Simulation summary

ordered Hf0.5Zr0.5O2 (No. 7), Hf-site Fe, total magnetic moment 4 μB for q = +2 and 5 μB for q = +1, metastable configuration at q = +2
functional: HISS
remark: the same atoms are lower as another defect; may be a broken-symmetry spin state; the spin is unsure; the host also self-traps holes; such barriers missed their lab check, and real ones can be far lower
classical h⁺ capture barrier (CCD curve crossing, q_initial = +1): 0.04 eV
nonradiative hole capture barrier in the Marcus approximation, charge state +1 before capture: 0.04 eV